Simulation summary

When an O atom (bonded to 1 Ga and 3 Zn at 1.83 to 2.08 Å) in amorphous InGaZnO4 (cooled at 270 K/ps) (defect-free, quenched sample 3) is calculated with HSE06 on r2SCAN geometries (remark: such values missed their lab check; a learned potential made the glass), the ¹⁷O QCC (C_Q) is -1.89 MHz.